Calculated properties

C14 Be2V by r2SCAN + SOC → orbital magnetic moment of vanadium with spins along c -0.010 Bohr magnetons, orbital magnetic moment of vanadium with spins along the a axis -0.010 Bohr magnetons